Computed values

When Li2MnPO3N (Pmn21) is calculated with r2SCAN+rVV10, the V/N is 10.3 Å³/atom. We ran DFT (PBE) on Sr2ScUO6 (I4/m) and found that its V/N is 14.7 Å³/atom. We ran r2SCAN+rVV10 on CuGeSeI (P3m1) and found that its V/N is 26.7 Å³/atom. When RaSrZrO4 (C2/m) is calculated with r2SCAN meta-GGA, the V/N is 16.7 Å³/atom. We ran DFT (PBEsol) on NaMo2O4 (Pm) and found that its V/N is 11.9 Å³/atom. We ran r2SCAN meta-GGA on Sr2Tl3Bi3 (Fmmm) and found that its V/N is 32.1 Å³/atom. We ran DFT-LDA on IrPt2B2 (P63/mmc) and found that its V/N is 11.6 Å³/atom. We ran DFT (PBE) on Pd8Al (I4/mmm) and found that its V/N is 15.1 Å³/atom.